1. antiparallel bilayer of CdI2-type ZnBr2 on SnSe2 sliding from AbC AcB to AbC BaC stacking, site order bottom to top, uppercase = anion, coherently strained layers: r²SCAN+rVV10 (remark: not checked against measurements; rough, as the fitted sliding curve is poor; the shear stress is rough) peak interlayer shear stress (out of AbC AcB stacking) 253 MPa
2. parallel bilayer of GaSe-type AlS on GaS sliding from AbbA BccB to AbbA CaaC stacking, site order bottom to top, uppercase = anion, coherently strained layers: DFT-LDA (remark: not checked against measurements) peak interlayer shear stress (out of AbbA CaaC stacking) 289 MPa
3. bilayer of GaSe-type Ga2SSe (Se-Ga-Ga-S from the bottom) on HfS2 sliding from AbC AccA to AbC BaaB stacking, site order bottom to top, uppercase = anion, coherently strained layers: r²SCAN+rVV10 (remark: not checked against measurements; the shear stress is rough) peak interlayer shear stress (out of AbC AccA stacking) 332 MPa
4. a bilayer of GaSe-type GaInSe2 (Se-Ga-In-Se from the bottom) on SnSe2 sliding from AbC AbbA to AbC BccB stacking, sites lettered from the bottom, anions in capitals, strained to a common lattice: r²SCAN+rVV10 (remark: not checked against measurements; the shear stress is rough) peak interlayer shear stress (out of AbC AbbA stacking) 330 MPa
5. SnSSe (Se-Sn-S from the bottom) on ZrS2 bilayer sliding from AbC AbC to AbC BcA stacking, site order bottom to top, uppercase = anion, coherently strained layers: DFT-LDA (remark: not checked against measurements) peak interlayer shear stress (out of AbC AbC stacking) 408 MPa
6. a bilayer of α-In2Se3-type Ga2S3 (fourfold side down) sliding from AbBcA BcCaB to AbBcA CaAbC stacking, sites lettered from the bottom, anions in capitals: rev-vdW-DF2 (remark: not checked against measurements) peak interlayer shear stress (out of AbBcA BcCaB stacking) 356 MPa